Formula, Symmetry, Functional, Remark, Result
V5Ru4Rh, P4/mmm, r2SCAN, -, reflectance (450 nm) 60 %; reflectance (550 nm) 56 %; reflectance (633 nm) 60 %; reflectance (650 nm) 60 %
Na2BaTi2Si4O14, Ima2, r²SCAN shifted to the HSE06 gap, -, onset of direct absorption at 1 per μm 5.47 eV; calculated onset above band gap 0.14 eV; onset of direct absorption at 10 per μm 5.90 eV; direct absorption at 589 nm 0.00 per μm; efficiency of an ideal solar cell 0.5 μm thick by direct absorption 0.0 %
orthorhombic La5Si2As2, Cmce, r²SCAN+rVV10, "metallic, and in good metals electrons carry most of the heat", bulk over shear modulus 2.28; longitudinal sound speed 4.18 km/s; transverse sound speed 2.20 km/s; mean sound speed 2.46 km/s; Debye temperature 242 K; minimum lattice thermal conductivity 0.52 W/(m K)
monoclinic CoRh6Pd, C2/m, r2SCAN, -, states at the Fermi level 1.15 per eV per atom